Computed values

hybrid DFT (HSE06) gives the yttrium-lanthanum pair (Y_Al–La_Al) in α-aluminium oxide (R-3c) (charge +1, spin 1/2, about C1 symmetry, nucleus: Al with 6 O at 1.79 to 2.01 Å, 1.97 Å from the atom with the most spin) (remark: the isotropic part lacks core polarization) a principal ²⁷Al hyperfine coupling of smallest magnitude of -13.4 MHz, an intermediate-magnitude principal component of A(²⁷Al) of -14.6 MHz and a principal ²⁷Al hyperfine coupling of largest magnitude of -15.5 MHz.

hybrid DFT (HSE06) gives B on Al's site next to a vacancy of N in wurtzite AlN (P63mc) (charge 0, spin 1/2, about Cs symmetry, nucleus: Al with 4 N at 1.88 to 1.91 Å, 2.87 Å from the atom with the most spin, mean of 2 alike, the lower in isotropic coupling's size of 2 such) (remark: the isotropic part lacks core polarization) a principal ²⁷Al hyperfine coupling of smallest magnitude of 11.1 MHz, an intermediate-magnitude principal component of A(²⁷Al) of 11.9 MHz and a principal ²⁷Al hyperfine coupling of largest magnitude of 16.5 MHz.